Computed values

A P atom occupying an O lattice site (P_O) (site 4 of 4) in SrCaTi2O6 (Pmc21) (1 in 24) was studied in DFT (PBEsol), where its net spin moment of the cell equals 1 μB and its largest spin moment on one atom equals 0.396 μB.

A neutral Sr vacancy (8-fold site) in Sr4Hf3TiO12 (P-1) (40-atom cell) was studied in DD-RSH-CAM (remark: doubtful), where its net spin moment of the cell equals 2 μB.

A neutral N vacancy in RbC2N2I3 (Pmmn) (32-atom cell) was studied in DFT-LDA, where its net spin moment of the cell equals 1 μB.

A Zr atom occupying a Cu lattice site (Zr_Cu) in chalcopyrite CuGaTe2 (1 in 8) was studied in HLE16 (remark: doubtful: the moment doesn't fit the electron count, so bands are partly filled on this k-mesh), where its net spin moment of the cell equals 2.698 μB and its largest spin moment on one atom equals 1.413 μB.

A Pb atom occupying a Ga lattice site (Pb_Ga) in In5GaSe3S3 (P3m1) (1 in 4) was studied in r²SCAN+D3(BJ) (remark: doubtful: the moment doesn't fit the electron count, so bands are partly filled on this k-mesh), where its net spin moment of the cell equals 0.559 μB and its largest spin moment on one atom equals 0.068 μB.

Within PBEsol+SOC, a Rh atom occupying a Si lattice site (Rh_Si) in chalcopyrite MgSiP2 (1 in 10) is found to have a net spin moment of the cell of 0.906 μB, a largest spin moment on one atom of 0.219 μB and a largest orbital moment on one atom, in size of 0.010 μB.

Within r2SCAN meta-GGA, a neutral Cs vacancy (V_Cs) (13-fold site) in Cs3Na3As2 (R-3m) (32-atom cell) is found to have a net spin moment of the cell of 1 μB and a largest spin moment on one atom of 0.141 μB.

A Zn atom occupying an Au lattice site (Zn_Au) in Sc3CoAu2 (P4/mmm) (5.56% Zn) was studied in DFT (PBEsol) (remark: doubtful), where its net spin moment of the cell equals 4.543 μB.